{"formula": "SrSbSe2F", "sg": "P4/nmm", "case": "interstitial chlorine", "xc": "the study of a defect (r2SCAN+rVV10, against HSE06's band edges)", "E_form (mid-gap Fermi level, growth conditions favoring the defect) [eV]": 0.93, "midgap interstitial formation energy E_form relative to the elemental phase [eV]": -1.33}